{"formula": "Fr2CdBr2Cl2", "sg": "I4/mmm", "xc": "r²SCAN+rVV10", "theoretical band gap [eV]": 3.36}
{"formula": "LaPt3Al2", "sg": "Cmcm", "xc": "DFT (r2SCAN)", "theoretical band gap [eV]": 0.00}
{"formula": "palladium gold selenide Pd7AuSe2", "sg": "I4/mmm, tetragonal", "xc": "DFT (r2SCAN)", "theoretical band gap [eV]": 0.00}
{"formula": "(C10H10N2I)(PF6)", "sg": "C2/m, monoclinic", "xc": "hybrid DFT (HSE06)", "theoretical band gap [eV]": 4.67}
{"formula": "thallium copper vanadium oxide TlCu5V3O13", "sg": "P-1, triclinic", "xc": "DFT (r2SCAN)", "theoretical band gap [eV]": 0.98}
{"formula": "sodium platinum telluride Na2PtTe2", "sg": "Cmc2_1, orthorhombic", "xc": "hybrid DFT (HSE06)", "theoretical band gap [eV]": 1.42}
{"formula": "barium magnesium plutonium oxide Ba3Mg2PuO9", "sg": "P-3m1, trigonal", "xc": "DFT (r2SCAN)", "theoretical band gap [eV]": 0.00}
{"formula": "intermetallic SrSc2Pd9", "sg": "R-3m, rhombohedral", "xc": "DFT (r2SCAN)", "theoretical band gap [eV]": 0.00}
{"formula": "ZrTeSe4", "sg": "C2/m, monoclinic", "xc": "hybrid DFT (HSE06)", "theoretical band gap [eV]": 0.96}
{"formula": "TiRhIrZn", "sg": "F-43m", "xc": "DFT (r2SCAN)", "theoretical band gap [eV]": 0.00}
{"formula": "Na2BiInCl6", "sg": "R3", "xc": "hybrid DFT (HSE06)", "theoretical band gap [eV]": 3.83}
{"formula": "titanium tantalum boride Ti2TaB6", "sg": "P6/mmm, hexagonal", "xc": "DFT (r2SCAN)", "theoretical band gap [eV]": 0.00}
{"formula": "Y2PdSe", "sg": "Cmcm", "xc": "DFT (r2SCAN)", "theoretical band gap [eV]": 0.00}
{"formula": "Am2OCl8", "sg": "Immm, orthorhombic", "xc": "hybrid DFT (HSE06)", "theoretical band gap [eV]": 0.86}
{"formula": "CdV2O(PO4)2", "sg": "Pnma, orthorhombic", "xc": "r²SCAN+U", "theoretical band gap [eV]": 1.11}
{"formula": "Cd(SeH)Br", "sg": "C2/m", "xc": "hybrid DFT (HSE06)", "theoretical band gap [eV]": 3.12}
{"formula": "Zr3BBi", "sg": "Cmcm, orthorhombic", "xc": "DFT (r2SCAN)", "theoretical band gap [eV]": 0.00}
{"formula": "rubidium iron uranium sulfide RbFeUS3", "sg": "Cmcm, orthorhombic", "xc": "hybrid DFT (HSE06)", "theoretical band gap [eV]": 0.00}
{"formula": "hafnium manganese boride HfMn2B2", "sg": "I4/mmm, tetragonal", "xc": "DFT (r2SCAN)", "theoretical band gap [eV]": 0.00}
{"formula": "sodium calcium indium phosphide Na3Ca3InP4", "sg": "P6_3mc, hexagonal", "xc": "hybrid DFT (HSE06)", "theoretical band gap [eV]": 1.66}
{"formula": "NaLa2BiO6", "sg": "P21/c", "xc": "hybrid DFT (HSE06)", "theoretical band gap [eV]": 3.95}
{"formula": "rhodium palladium arsenide RhPdAs", "sg": "P-62m, hexagonal", "xc": "hybrid DFT (HSE06)", "theoretical band gap [eV]": 0.00}
{"formula": "C22H8F8I4", "sg": "P-1, triclinic", "xc": "hybrid DFT (HSE06)", "theoretical band gap [eV]": 3.80}
{"formula": "intermetallic CoPt", "sg": "Pmma, orthorhombic", "lab value": "CoPt (P4/mmm): band gap = 0 eV (metallic, no gap)", "xc": "DFT (r2SCAN)", "theoretical band gap [eV]": 0.00}
{"formula": "C8H10Br2CdN6O2", "sg": "P-1", "xc": "hybrid DFT (HSE06)", "theoretical band gap [eV]": 4.53}
{"formula": "Sn2SCl2", "sg": "P21/m", "xc": "hybrid DFT (HSE06)", "theoretical band gap [eV]": 2.06}
{"formula": "intermetallic LaPt2Zn4", "sg": "P4_2/mnm, tetragonal", "xc": "DFT (r2SCAN)", "theoretical band gap [eV]": 0.00}
{"formula": "calcium copper gallium germanide CaCuGaGe2", "sg": "I-4m2, tetragonal", "xc": "DFT (r2SCAN)", "theoretical band gap [eV]": 0.00}
{"formula": "Na2Fe(CO3)(PO4)", "sg": "P2_1/m, monoclinic", "xc": "hybrid DFT (HSE06)", "theoretical band gap [eV]": 3.57}
{"formula": "bismuth manganese bromide BiMnBr5", "sg": "C2/c, monoclinic", "xc": "hybrid DFT (HSE06)", "theoretical band gap [eV]": 2.63}
{"formula": "mercury manganese tin chloride HgMn2SnCl8", "sg": "P2/m, monoclinic", "xc": "hybrid DFT (HSE06)", "theoretical band gap [eV]": 2.49}
{"formula": "lanthanum cobalt germanide La5Co2Ge", "sg": "I4/mcm, tetragonal", "xc": "DFT (r2SCAN)", "theoretical band gap [eV]": 0.00}